Computed values

formula & space group & theory & remark & result \\
\hline
AgAlSnS$_{4}$ & Imma & r2SCAN+SOC & The undoped crystal's own electrons and holes change the coefficient by 10 μV/K or more up to 10¹⁹ per cm³ at 900 K, and the second set's often at heavier doping and lower temperature too. Those values hang on the gap, and on giving electrons and holes the same relaxation time. r2SCAN usually makes a gap too narrow. HSE06 gives these bands a gap of 1.41 eV & undoped Seebeck coefficient with scattering by density of states (600 K) -680 μV/K; undoped Seebeck coefficient with scattering by density of states (900 K) -434 μV/K \\
Ca2PtSnO6 & P21/c & r2SCAN+SOC & - & undoped Seebeck coefficient with scattering by density of states (900 K) -356 μV/K \\
AgCdGaTe$_{3}$ & Cm & HSE06+SOC & - & undoped Seebeck coefficient with scattering by density of states (300 K) -974 μV/K; undoped Seebeck coefficient with scattering by density of states (600 K) -514 μV/K; undoped Seebeck coefficient with scattering by density of states (900 K) -343 μV/K \\
ordered Sn$_{0.75}$Ge$_{0.25}$Te & R3m & HSE06+SOC & - & undoped Seebeck coefficient with scattering by density of states (300 K) 73 μV/K; undoped Seebeck coefficient with scattering by density of states (600 K) 102 μV/K; undoped Seebeck coefficient with scattering by density of states (900 K) 85 μV/K \\
SrSnTe$_{2}$ & P4/mmm & HSE06+SOC & - & undoped Seebeck coefficient with scattering by density of states (300 K) 229 μV/K; undoped Seebeck coefficient with scattering by density of states (600 K) 144 μV/K; undoped Seebeck coefficient with scattering by density of states (900 K) 82 μV/K \\
Cu$_{3}$ScS$_{3}$ & R-3 & r2SCAN+SOC & The undoped crystal's own electrons and holes change the coefficient by 10 μV/K or more up to 10¹⁸ per cm³ at 900 K, and the second set's often at heavier doping and lower temperature too. Those values hang on the gap, and on giving electrons and holes the same relaxation time. r2SCAN usually makes a gap too narrow. HSE06 gives these bands a gap of 1.95 eV & undoped Seebeck coefficient with scattering by density of states (600 K) 707 μV/K; undoped Seebeck coefficient with scattering by density of states (900 K) 493 μV/K \\
BaIn$_{2}$P$_{2}$ & P2$_{1}$/m & r2SCAN+SOC & The undoped crystal's own electrons and holes change the coefficient by 10 μV/K or more up to 10¹⁹ per cm³ at 900 K, and the second set's often at heavier doping and lower temperature too. Those values hang on the gap, and on giving electrons and holes the same relaxation time. r2SCAN usually makes a gap too narrow. HSE06 gives these bands a gap of 0.96 eV & undoped Seebeck coefficient with scattering by density of states (600 K) -458 μV/K; undoped Seebeck coefficient with scattering by density of states (900 K) -317 μV/K \\
LiAgV$_{2}$O$_{4}$F$_{4}$ & P2/c & r2SCAN+SOC & The holes are so heavy that they may hop rather than move in bands, which the calculation assumes & undoped Seebeck coefficient with scattering by density of states (900 K) -181 μV/K \\
AgBi$_{2}$RhO$_{6}$ & R3 & r2SCAN+SOC & The undoped crystal's own electrons and holes change the coefficient by 10 μV/K or more up to 10¹⁹ per cm³ at 300 K, up to 10²⁰ at 600 K and up to 10²¹ at 900 K, and the second set's often at heavier doping and lower temperature too. Those values, of which some even have their sign reversed, hang on the gap, and on giving electrons and holes the same relaxation time. r2SCAN usually makes a gap too narrow. HSE06 gives these bands a gap of 0.86 eV & undoped Seebeck coefficient with scattering by density of states (300 K) -328 μV/K; undoped Seebeck coefficient with scattering by density of states (600 K) -204 μV/K; undoped Seebeck coefficient with scattering by density of states (900 K) -156 μV/K \\
BiScO4 & P2/c & r2SCAN+SOC & - & undoped Seebeck coefficient with scattering by density of states (900 K) -851 μV/K \\
LuAgSi & P-62m & HSE06+SOC & - & undoped Seebeck coefficient with scattering by density of states (300 K) -22 μV/K; undoped Seebeck coefficient with scattering by density of states (600 K) -27 μV/K; undoped Seebeck coefficient with scattering by density of states (900 K) -22 μV/K \\
AgBiZnO4 & Imma & HSE06+SOC & - & undoped Seebeck coefficient with scattering by density of states (300 K) -547 μV/K; undoped Seebeck coefficient with scattering by density of states (600 K) -246 μV/K; undoped Seebeck coefficient with scattering by density of states (900 K) -161 μV/K \\
Bi2Te3 & C2/m & r2SCAN+SOC & The undoped crystal's own electrons and holes change the coefficient by 10 μV/K or more up to 10¹⁹ per cm³ at 300 K, up to 10²⁰ at 600 K and up to 10²⁰ at 900 K, and the second set's often at heavier doping and lower temperature too. Those values, of which some even have their sign reversed, hang on the gap, and on giving electrons and holes the same relaxation time. r2SCAN usually makes a gap too narrow. HSE06 gives these bands a gap of 0.13 eV & undoped Seebeck coefficient with scattering by density of states (300 K) -134 μV/K; undoped Seebeck coefficient with scattering by density of states (600 K) -100 μV/K; undoped Seebeck coefficient with scattering by density of states (900 K) -76 μV/K \\
half-Heusler ZrRhSb & - & HSE06+SOC & - & undoped Seebeck coefficient with scattering by density of states (900 K) 614 μV/K \\
AgCuIn$_{2}$S$_{4}$ & I-42m & HSE06+SOC & - & undoped Seebeck coefficient with scattering by density of states (600 K) -905 μV/K; undoped Seebeck coefficient with scattering by density of states (900 K) -594 μV/K \\
KNaMoO$_{2}$F$_{4}$ & P4/nmm & r2SCAN+SOC & The holes are so heavy that they may hop rather than move in bands, which the calculation assumes & undoped Seebeck coefficient with scattering by density of states (900 K) 360 μV/K \\